Computed values

With DFT (PBEsol), we obtain for the band of the skeletal bend at CH bonded to two C (the 2nd highest in wavenumber of 3 such; one mode per cell) at the reacting site after the step OH* + aniline → NHPh* + H2O on hydroxylated monoclinic HfO2(-111) with terminal and bridging OH densities of 2.3 and 2.3 nm⁻² respectively (slab model with a cell area of 1.3 nm²) (remark: not checked against measurements; the product may have lower forms) an absolute IR intensity A per cell (E-field perpendicular to the surface) of 0.4 km/mol. Calculations on an aluminum–nitrogen divacancy in wurtzite AlN (P63mc) (net magnetization 1 μB (q = -1), 0 μB (q = -2)) with HISS (remark: this method missed its lab check) yield an ε(-/2-) − Ev of 3.10 eV and an Ec − ε(-/2-) of 3.52 eV. Calculations on nitrogen substituting for oxygen near the interface of amorphous SiO2 on amorphous InGaZnO4 (distance to interface 1 = 6.5 Å, in a-InGaZnO4, nearest neighbors 1 × Ga, 1 × In, 1 × Zn) with HSE06 hybrid DFT (remark: one site in one model; the glass itself may hold the carrier; includes a wider rearrangement of the stack; not converged with the cell's size; an unsure charge correction; this method missed its lab check) yield a thermodynamic transition level ε(+4/-1) relative to the valence band maximum of amorphous InGaZnO4 of 2.29 eV, a trap level (+4/-1) below EC of a-InGaZnO4 of 0.33 eV, a thermodynamic transition level ε(+4/-1) relative to the valence band maximum of amorphous SiO2 of 2.65 eV and a trap level (+4/-1) below EC of a-SiO2 of 4.83 eV. Calculations on the gas-phase dissociative ionization e⁻ + TeH(NEt2) → TeH⁺ + NEt2 + 2 e⁻ with ωB97M-V//ωB97X-D3(BJ) (remark: not checked against measurements) yield a thermochemical threshold Eth(0 K) of 10.65 eV. With r2SCAN-D4//ωB97X-D3(BJ), we obtain for the product complex of the gas-phase ligand exchange Rh(Me-amd)(CO)2 + Al(CH3)3 → Rh(CH3)(CO)2 + Al(Me-amd)(CH3)2 (singlet; Me-amd: N,N'-dimethylacetamidinate) (remark: not checked against measurements) a relative enthalpy at 298 K (vs. separated reactants) of -155.8 kJ mol⁻¹. Calculations on a defect pair of Cl at the O position and Zn at the Ga position in beta-Ga2O3 (C2/m) (charge 0, on the O site with 3 Ga at 1.84 to 1.94 Å and the Ga site with 4 O at 1.84 to 1.87 Å, atom: O with 2 Ga at 1.81 to 1.87 Å and 1 Zn at 1.86 Å, 1.9 Å from the defect) with HSE06 ΔSCF on r2SCAN geometries (remark: such values missed their lab check) yield an O 1s BE shift referenced to the same crystallographic site in the pristine host of -0.58 eV and an O 1s XPS chemical shift vs. the mean of all oxygen sites in the defect-free crystal of -0.45 eV. Calculations on the reaction Mo((CH3)3CN)2(N(CH3)2)2(g) + 3 SiH2I2(g) → MoSi2(s) + 2 (CH3)3CNH2(g) + 2 CH3NCH2(g) + SiI2(g) + 4 HI(g) with optB88-vdW//rev-vdW-DF2 (remark: this method missed its lab check, putting depositions too far uphill) yield a reaction energy (electronic) of 3.77 eV, a reaction free energy at 200 °C with each gas at 1 bar of 0.33 eV, a reaction free energy at 300 °C with each gas at 1 bar of -0.35 eV and a reaction free energy at 400 °C with each gas at 1 bar of -1.03 eV. Calculations on adsorbed SiHCl3 on hydroxylated bixbyite-type In2O3(111), 3.4 bridging OH/nm² (not dissociated, surface concentration 0.56E14 cm-2) with r2SCAN+rVV10 yield a shortest bond length between an Cl atom of the adsorbate and an In atom of the surface of 2.67 angstrom, a shortest bond length between an Si atom of the adsorbate and an O atom of the surface of 1.68 angstrom, a largest change in Si-Cl bond length on adsorption of 0.309 angstrom and a largest change in Si-H bond length on adsorption of 0.035 angstrom. Calculations on the reaction BHCl* → BCl* + H* on Rh(100) with rev-vdW-DF2 (remark: not checked against measurements) yield a reaction energy at infinite separation of the adsorbed species of -0.92 eV. With r2SCAN meta-GGA, we obtain for O on N's site with added H near the interface of Al2O3 on Al0.25Ga0.75N(0001) (3.6 Å deep in Al0.25Ga0.75N, interface 1, Ga-face (0001) Al0.25Ga0.75N/Al2O3) (remark: one site in one model; shallow levels aren't counted) a stable defect charge at EF − EV = 0, with EV that of Al0.25Ga0.75N of 2 e and an equilibrium charge state with EF at the conduction band edge of Al0.25Ga0.75N of 0.00 e. With ωB97M-V/SMD//B3LYP-D4, we obtain for the aqueous cleavage of the Si-O bond of Si(OH)3-OAl(OH)3⁻ (a cluster model of a silicate of Al) by water (helped by H3PO4) (3 additional explicit water molecules, 1 M etchant, associative mechanism) (remark: this method missed its lab check; includes the metal's uptake of water; the metal may hold too few waters; forms with a further bridge, which can be much lower, were left out) an Eel(product complex) − Eel(separated reactants) of -89.1 kJ mol⁻¹. With HSE06 hybrid DFT, we obtain for a defect pair of Sc at the Hf position and Ta at the Hf position in ordered Hf0.5Zr0.5O2 (Pc) (polar orthorhombic phase, Hf and Zr in alternate (001) planes, charge +1, spin 1/2, about C1 symmetry, nucleus: O with 1 Hf at 2.02 Å, 1 Zr at 2.13 Å and 1 Sc at 2.15 Å, 2.68 Å from the atom with the most spin) an oxygen-17 hyperfine interaction tensor eigenvalue closest to zero of 0.84 MHz, an oxygen-17 hyperfine interaction tensor eigenvalue with the middle absolute value of 1.12 MHz, a largest-magnitude principal value of the ¹⁷O hyperfine tensor of -24.7 MHz and a core spin-polarisation contribution to A_iso(¹⁷O) of 7.11 MHz. With HSE06 on r2SCAN geometries, we obtain for an O atom (bonded to 2 In and 2 Ga; 3.17 Å from the defect) at an O vacancy (charge 0; the missing O was bonded to 1 In and 2 Ga; nearest metals Ga at 1.4 Å, In at 1.9 Å, Ga at 2.2 Å, In at 3.6 Å and Ga at 3.7 Å) in a-InGaO (In:Ga = 1:1) (remark: such values missed their lab check; a learned potential made the glass) a ¹⁷O C_Q of -2.36 MHz. Calculations on Cu(hfac)(cod) adsorbed on Al-terminated θ-CuAl2(001) precovered with 1.6 hfac per nm² (1.83 nm² cell, cod: 1,5-cyclooctadiene, hfac: hexafluoroacetylacetonate) with optB88-vdW//rev-vdW-DF2 (remark: the same calculation in rev-vdW-DF2 missed its lab check on clean surfaces; the surface itself rearranges; the layer rearranges into a higher form than its reference, and a lower one may exist; an adsorbed state may be short-lived; it may split as it lands) yield a surface binding energy of the adsorbate, Eb (negative if bound) of -3.04 eV. With LAK on r2SCAN geometries, we obtain for a Zn atom (bonded to 4 O at 1.92 to 2.08 Å) in amorphous 2:3:1 indium-gallium-zinc oxide (quenched, defect-free, sample ID 8) (remark: such values missed their lab check; a learned potential made the glass) a ⁶⁷Zn quadrupole coupling C_Q (eQV_zz/h) of 14.7 MHz. Calculations on an unsupported 6-cation-layer (010) slab cleaved from ferroelectric o-ZrO2 (Pca21) (polar axis along c, 2×1 cell, no passivation, 2 Zr replaced by Gd with 1 vacant O site(s) per 54 Å² cell, dopants in the middle layers) with LDA on r2SCAN+rVV10 geometries (remark: not checked against measurements; the doped film is only metastable; includes a rearrangement of a face) yield a solution energy with chemical potentials set by bixbyite-type Gd2O3 and m-ZrO2 of -0.285 eV per Gd and a magnitude of the doping-induced change in the vacuum-level step of 0.08 eV. With ωB97X-D3(BJ), we obtain for the transition state of the gas-phase protolysis Ir(hfac)(CO)2 + N2H4 → Ir(NH2NH)(CO)2 + Hhfac (singlet path, step 2 of 2; Hhfac: hexafluoroacetylacetone (enol), hfac: hexafluoroacetylacetonate) a separation of the hydrogen and oxygen atoms between which the reaction forms a bond of 1.16 angstrom and a MBO of the H–O bond that forms in the reaction of 0.61. With TASK, we obtain for an O vacancy with 2 N in place of 2 O beside it near the interface of Al2O3 on As-terminated In0.5Ga0.5As(001) (located 1.0 Å into the amorphous Al2O3 film from interface 1, the upper As-terminated (001) In0.5Ga0.5As surface) (remark: one site in one model; one charge is only metastable; the glass itself may hold the carrier; includes a wider rearrangement of the stack; its depth differs with its charge; the same calculation in HSE06 missed its lab check) an Et − Ev (0/-2), In0.5Ga0.5As of 1.31 eV. Calculations on Zn substituting for Ti in amorphous Ru50Ti50 (site average) with RPBE on r2SCAN geometries (remark: not checked against measurements; a learned potential made the glass; only 1 site gave a value; sites were chosen for an easy hop of the host's atom) yield an attractive interaction energy with a neighbouring Ti vacancy (negative if repulsive) of 0.02 eV and an activation barrier for a jump into an adjacent vacant Ti site of 0.85 eV. With r2SCAN ΔSCF on r2SCAN+rVV10 geometries, we obtain for a C atom (bonded to 3 H and C; C-C 1.52 Å) of intact adsorbed Hf(OEt)4 on bare Mo(110) (coverage 0.65 per nm²) (remark: its lab check passed, but had no case like this; a charge-transfer final state, so the main line may lie higher) a binding energy of the C 1s photoemission line (zero at the Fermi level, calibrated using one measured line) of 284.87 eV. Calculations on the reaction Si-O + NH3 → Si-NH2 + H-O of one molecule with one Si-O bond in a-Zn2SiO4 (for one 1.63 Å Si–O bond chosen for a low-energy transition state, attacked Si bonded to 4 O, leaving O bonded to 1 Si and 2 Zn at 112° and 141° to that bond) with transition-state theory on r2SCAN+rVV10 (remark: not checked against measurements; a learned potential made the glass; other bonds change too; the search is unsure in glasses with a metal; includes the molecule's move from another atom, where it may react more easily; rough, as the saddle's unstable mode wasn't resolved; the attacked bond doesn't fully break; no tunnelling or back reaction) yield a decadic logarithm of the rate coefficient in s⁻¹ for a molecule in the site neighbouring the bond at 400 °C of 2.7 and a decadic logarithm of the rate coefficient in s⁻¹ for a molecule in the site neighbouring the bond at 900 °C of 7.2. With r2SCAN meta-GGA, we obtain for a Ga atom (bonded to 4 O; 3.06 Å from the defect) at interstitial H (charge -1; as H on metal; nearest metals Ga at 1.5 Å, Zn at 2.8 Å, Zn at 2.9 Å, Ga at 3.1 Å and Ga at 3.2 Å) in a-GaZnO (Ga:Zn = 1:1) (remark: not checked against measurements; a learned potential made the glass; usually not the lowest form at this charge; without the cell's charged background, about 0.2 eV higher per unit of positive charge; with the core hole its sign may differ) a Ga 1s XPS binding energy shift (initial-state approximation) referenced to the mean of all Ga sites in the defect-free film of 0.11 eV and an initial-state Ga 1s core-level binding energy shift relative to the same atom in the defect-free structure of 0.04 eV. Calculations on Ga on Si's site next to interstitial C in 4H-SiC (P63mc) (in its lowest form at each charge) with r2SCAN meta-GGA (remark: not checked against measurements) yield a lowest principal value of the force dipole tensor at defect charge q = 0 (positive when it dilates the crystal) of 12.7 eV, an intermediate eigenvalue of the elastic dipole tensor in charge state 0 (positive for lattice expansion) of 16.2 eV and a maximum eigenvalue of the elastic dipole tensor Pij for q = 0 (positive = expansive) of 34.7 eV. With HISS + one-dimensional multiphonon theory with HSE06 coupling, we obtain for Nb at the Mg position in MgO (Fm-3m) (net magnetization 2 μB (q = +1), 3 μB (q = 0)) (remark: the carrier changes its orbital on the way; other routes probably dominate; such values missed their lab check badly, and real capture can be far faster) a direct NMP electron capture cross section, 300 K, charge state +1 of 2e-21 cm².